crystal	system	theory	remark	result
densified SiO2 glass	one Xe atom, at rest in the lowest-energy site of one cell, centered 2.77 Å from the nearest atom of the pristine glass, shortest contact Xe–O 3.00 Å	r2SCAN+rVV10	the glass is a bond-switching model	Bader effective charge of xenon 0.06 e; Δr_max of the host atoms 0.25 angstrom; host strain energy 0.29 eV
(0001) slab in vacuum with 2 cation layers cleaved from bulk wurtzite GaN (space group P6_3mc)	bare, faces named by its polarization as cut	r2SCAN+rVV10	not checked against measurements; the film left that phase as it relaxed, and what it became depends on the search	surface excess energy per unit area relative to the parent crystal, averaged over both sides 1.577 J m⁻²; total energy minus that of bulk wurtzite (B4, P63mc) 864.3 meV per cation; electron potential energy in vacuum outside the positive polar surface minus that outside the negative one 0.00 eV